First-principles data

compound  system  theory  shortest bond length Ru-Al [Å]  longest bond length Ru-Al [Å]  shortest bond length Ru-Ru [Å]  longest bond length Ru-Ru [Å]  bond length Ru-N (to the adsorbate) [Å]
RuAl(110) (clean surface)  surface Ru atom (bonded to 6 Al and 4 Ru, and to N of the adsorbate; 0.1 Å above the adsorbate-free surface's top heavy atom; one of 2 alike) beside intact adsorbed N2H4, surface coverage 1.00 nm⁻²  r2SCAN+rVV10  2.58  2.69  2.86  3.05  2.21